| Formula | Space group | Case | Method | Remark | Result |
|---|---|---|---|---|---|
| Ti3VO8 (titanium vanadium oxide) | Cm, no. 8 | under biaxial strain of -1% in the (001) plane | MACE-MPA-0 (machine-learned potential) | - | E_strained − E_unstrained 1.002 meV atom⁻¹; mean biaxial stress (tension positive) -1.148 GPa |
| K2Si3C | R32, no. 155 | - | WC | doubtful: it includes the strain energy of another functional's geometry | ΔEf 0.5 eV atom⁻¹ |
| Mn2PAs | Pmn21 | -1.5% biaxial strain in the (001) plane | PBEsol | doubtful: the average over energy may be far from the value at the Fermi level itself, and can even change the other way | near-Fermi-level density of states (DOS, window half-width ≈ 0.2 eV) 0.530 states/eV per atom |
| HfTi4NbC6 (hafnium titanium niobium carbide) | P3m1, no. 156 | - | PBEsol | - | near-Fermi-level density of states (DOS, window half-width ≈ 0.4 eV) 0.212 states/eV per atom |